LiMg2CoFeS5 (C2); r²SCAN; shear modulus of elasticity: 21 GPa; tensile modulus: 56 GPa
RhCo₂Si (F-43m, no. 216); r²SCAN; shear modulus of elasticity: 69 GPa; tensile modulus: 188 GPa